{"compound": "manganese iron ruthenium oxide Mn₂FeRuO₆", "space_group": "R3", "method": "r²SCAN+U", "bulk modulus [GPa]": 162}
{"compound": "Na4NbO5", "space_group": "P-1", "method": "r2SCAN", "bulk modulus [GPa]": 63}